Computed values

Crystal & Space group & Method & Result \\
\hline
Cu$_{2}$Gd$_{2}$O$_{5}$ & Pbam & r2SCAN meta-GGA & D$_{calc}$ 8.23 g/cc; formation energy ΔE$_{cp}$ relative to the most competing phases 61 meV atom⁻¹; cohesive energy 5.69 eV atom⁻¹ \\
C$_{2}$Zn & P4$_{2}$/mnm & r2SCAN meta-GGA & bulk modulus B 84 GPa \\